{"compound": "MgAu3Zn2", "space_group": "No. 123", "method": "r²SCAN", "absorption of a small sphere in water (400 to 700 nm) [μm²/μm³]": 9.6, "absorption of a small sphere in water (700 to 1350 nm) [μm²/μm³]": 2.5}